Calculated properties

[PET-OMat-S (machine-learned potential)] Sn3Ge2SiN8 (R3m): lowest optical-branch frequency at the BZ center (negative for an imaginary mode) = 88.34 cm^-1
[SevenNet-l3i5 (machine-learned potential)] Nb5MoCo4 (P4/mmm): lowest optical-branch frequency at the BZ center (negative for an imaginary mode) = 35.20 cm^-1